At the r2SCAN+rVV10 level, Fr2Ac3SbPo4 [R-3m, #166] shows a magnetic moment of 0.00 μB/atom.

At the DFT-r2SCAN level, NaMgPd3Tl [P-6m2, #187] shows a magnetic moment of 0.00 μB/atom.

According to r2SCAN+U, CaNiF5 [Immm, #71] has a magnetic moment of 0.00 μB/atom.

According to DFT-HSE06, Sr2NbMoO6 [P-1] has a magnetic moment of 0.00 μB/atom.